PbCaFeBiO6 (space group F-43m, cubic) was studied in DFT (PBE) (remark: doubtful), where its density of states within about 0.2 eV of the Fermi level equals 0.190 states/eV per atom and its spin polarisation near the Fermi level equals -79.47 %. Within DFT (r2SCAN), GeSn4 (space group R-3m) (+2.4% uniaxial strain along [010], other dimensions held) is found to have a density of states within about 0.2 eV of the Fermi level of 0.054 states/eV per atom. Zr2TiN2O (space group I4/mmm, tetragonal) was studied in DFT (PBE), where its density of states within about 0.2 eV of the Fermi level equals 0.499 states/eV per atom. Within DFT (r2SCAN), hcp Mg (space group P63/mmc) is found to have a density of states within about 0.2 eV of the Fermi level of 0.335 states/eV per atom and an energy relative to the R-3m structure of -4.91 meV/atom. Within DFT (PBEsol), CrMnP2 (space group P-3m1, trigonal) is found to have a density of states within about 0.2 eV of the Fermi level of 0.619 states/eV per atom, a mean Fermi velocity of 2.882 10⁵ m/s, a spin polarisation near the Fermi level of -4.93 % and a largest spin moment on one atom of 1.498 μB. KRbCu2O3 (space group R-3m, rhombohedral) was studied in DFT (r2SCAN), where its density of states within about 0.2 eV of the Fermi level equals 0.492 states/eV per atom. Li6CuGa (space group P-6m2) was studied in optB88-vdW, where its density of states within about 0.2 eV of the Fermi level equals 0.384 states/eV per atom. Within DFT (LDA), YbSnWO6 (space group P4mm) is found to have a density of states within about 0.2 eV of the Fermi level of 0.661 states/eV per atom. Within DFT (r2SCAN), CaTiPd4P4 (space group C2/m, monoclinic) is found to have a density of states within about 0.2 eV of the Fermi level of 0.388 states/eV per atom. Within DFT (PBE), NbMo2Se4 (space group C2/m) (+3% uniaxial strain along [001], other dimensions held) is found to have a density of states within about 0.2 eV of the Fermi level of 0.591 states/eV per atom, an energy relative to the unstrained cell of 7.814 meV/atom and a uniaxial stress, positive in tension of 4.190 GPa. Within optB88-vdW, Ta2WTiSi4 (space group Pmm2, orthorhombic) is found to have a density of states within about 0.2 eV of the Fermi level of 0.444 states/eV per atom. Within DFT (LDA), LiAg2Sn (space group Fm-3m, cubic) (fixed LiPd2Sn cell) is found to have a density of states within about 0.2 eV of the Fermi level of 0.196 states/eV per atom and a mean Fermi velocity of 13.59 10⁵ m/s. Ti2ZrMoSi4 (space group Pm, monoclinic) (+3.6% [100] uniaxial strain) was studied in DFT (r2SCAN), where its density of states within about 0.2 eV of the Fermi level equals 0.497 states/eV per atom. Mn2Co2N (space group P4/mmm, tetragonal) (under biaxial strain of +2% in the (110) plane) was studied in WC, where its density of states within about 0.2 eV of the Fermi level equals 1.253 states/eV per atom, its spin polarisation near the Fermi level equals -11.21 % and its largest spin moment on one atom equals 1.875 μB. Within DFT (PBEsol), AgNi2Al (space group F-43m, cubic) (at 6 GPa) is found to have a density of states within about 0.2 eV of the Fermi level of 0.547 states/eV per atom and a mean Fermi velocity of 5.834 10⁵ m/s. HfRuN2 (space group P3m1, trigonal) (fixed HfNbN2 cell) was studied in DFT (LDA) (remark: doubtful: the cells may differ in a second way, such as a distortion that only some of them made, so their differences needn't come from the stated change), where its density of states within about 0.2 eV of the Fermi level equals 0.226 states/eV per atom.